Simulation summary

We ran r²SCAN on a dilute Rh solute in tetragonal N₂ScZr (No. 123) and found that its Rh solution energy E_sol is 1.82 eV, its enthalpy of solution of Rh at saturation is 2.15 eV and its volume change per Rh solute atom is 0.3 Å3.